Simulation summary

DFT-HSE06 gives Sb on Se's site in α-GeSe (Pnma) (remark: may be too deep; a charge may not be stable; a less sure level; not checked against measurements) a trap level E$_{t}$ − E$_{v}$ (+/0) of 0.00 eV and a trap depth E$_{c}$ − E$_{t}$ (+/0) of 1.36 eV.